Calculated properties

[Ta(C6H10NO4)(OH)2(H2O)] (solvent: water), pentagonal bipyramidal, singlet, ligand bound by 2 alcohol O, 1 amine N and 1 carboxyl O; ligand, in any protonation state: bicinate by B3LYP-D4/C-PCM with 12 explicit outer waters → mean interatomic distance from Ta to the ligand's alcoholic O 1.988 Å, average distance from tantalum to the coordinated carboxyl oxygen 2.142 Å, ⟨r(Ta–N_amine)⟩ 2.400 Å, Ta–O(H) bond length (avg.) 1.981 Å, average Ta–OH₂ bond length 2.201 Å, number of hydrogen bonds accepted from the solute by outer-shell water molecules 4